DFT results

crystal	space group	system	theory	remark	result	lab value
Zr3Pb	Cmcm	-	DFT (LDA)	-	density of electronic states g(E) within roughly 0.2 eV on either side of the Fermi level 0.782 states/eV per atom	-
Ir4Co	R-3m	-	PET-OMat-S (machine-learned potential)	-	minimum optical phonon frequency ω_min at the Γ point (imaginary modes negative) 68.31 cm⁻¹	-
BeCd2ZnTe4	R3m	-	DFT-PBEsol	-	harmonic mean of the directional hole effective masses 0.213 mₑ; G_Hill 19.14 GPa; Hill Young's modulus EH 50.43 GPa; elastic stiffness constant C11 70.82 GPa; elastic stiffness constant C12 30.91 GPa	-
In2Al3GaAs4P2	Cm	at 2 GPa	DFT-HSE06	-	lattice parameter along the a axis 21.02 Å; b 4.027 Å; lattice parameter c 6.972 Å; theoretical density 4.425 g/cc; mean distance to the closest neighbouring atom 2.445 Å; minimum first-shell distance around P 2.423 Å	-
Li2ReCl6	R-3	-	rVV10	-	compression modulus 20 GPa	-
Cd4Zn2Se5Te	P3m1	at 0.5 GPa	DFT-r2SCAN	-	minimum optical phonon frequency ω_min at the Γ point (imaginary modes negative) 21.33 cm⁻¹	-
Ta4W3	I4/mmm	-	DFT-HSE06	-	theoretical Eg 0.0 eV	-
wurtzite BeO	P63mc	+2% biaxial strain in the (10-10) plane	DFT (LDA)	-	minimum optical phonon frequency ω_min at the Γ point (imaginary modes negative) 322.8 cm⁻¹; orientationally averaged electronic relative permittivity εr,∞ 3.111; polarization-averaged long-wavelength refractive index 1.764	unstrained BeO (P63mc): electronic permittivity = 3 (optical dielectric constant); unstrained BeO (bromellite, P63mc): refractive index = 1.728 (single crystal, birefringent)
CdInGaSe2Te2	C2	-	r2SCAN+SOC	-	harmonic mean of the directional hole effective masses 0.258 mₑ	-
BaCa2Br6	P-31m	+1.2% uniaxial strain parallel to [0001]	DFT-PBEsol	-	strain energy per atom 0.185 meV atom⁻¹; uniaxial tensile stress (negative in compression) 0.139 GPa	-
MoIrNiZn	I-4m2	-	DFT-r2SCAN	-	ρ(300 K) 30 μΩ·cm	-
Nb2C	P-3m1	(10-10) plane strained biaxially by +2.4%, remaining dimensions unchanged	DFT-PBEsol	-	density of electronic states g(E) within roughly 0.2 eV on either side of the Fermi level 0.485 states/eV per atom; ⟨vF⟩ 2.809 10⁵ m/s; strain energy per atom 25.75 meV atom⁻¹; avg. in-plane stress (+ = tension) 11.76 GPa	-
AlZrZn2	P4/mmm	-	DFT-PBEsol	-	Debye temperature from elastic constants 331.8 K	-
CsLuScF7	Amm2	-	DFT-PBEsol	-	compression modulus 75 GPa	-
BaPtAu4	Cmmm	at 4 GPa	DFT-r2SCAN	-	longest Au bond length in the first coordination shell 3.353 Å; change in cell volume -3.467 %	-
WMo2Se2Te4	P3m1	-	DFT-HSE06	-	theoretical direct gap Eg,dir 0.868 eV	-
Rb2NbO3F	I4mm	-	DFT-r2SCAN	-	orientationally averaged electronic relative permittivity εr,∞ 3.532; polarization-averaged long-wavelength refractive index 1.879; extraordinary minus ordinary refractive index -0.303	-
CuGaCl4	I-4	-	MS2	doubtful: it includes the strain energy of another functional's geometry	formation energy per atom -0.9 eV/atom	-
Sr3PdAs4	Immm	-	r2SCAN+rVV10	-	formation energy per atom -1.1 eV/atom	-
RbIrS2	R-3m	-	DFT-PBEsol	-	minimum optical phonon frequency ω_min at the Γ point (imaginary modes negative) 79.10 cm⁻¹; orientationally averaged electronic relative permittivity εr,∞ 9.244; polarization-averaged long-wavelength refractive index 3.040	-
NaLiZn2I6	Cm	-	DFT-PBEsol	-	formation energy per atom -1.0 eV/atom	-
KCoTe2	R3m	in the unit cell of KCoSe2	DFT-PBEsol	-	density of electronic states g(E) within roughly 0.2 eV on either side of the Fermi level 0.399 states/eV per atom; ⟨vF⟩ 2.383 10⁵ m/s	-
zinc-blende MgSe	-	ε_biax = +1.2% in the (111) plane	DFT-PBEsol	without LO-TO splitting	maximum zone-center phonon frequency (no LO-TO splitting) 266 cm⁻¹	-
ordered MgTe0.25Se0.75	Pm-3m	ε_biax = -2% in the (111) plane	DFT-r2SCAN	-	minimum optical phonon frequency ω_min at the Γ point (imaginary modes negative) 63.17 cm⁻¹	-